Computed values

* tetragonal LaFe₉Si₄ [I4/mcm]: r²SCAN Si 3p electron count per atom (filled states) 3.2, occupied Si 3p band centre relative to EF -4.00 eV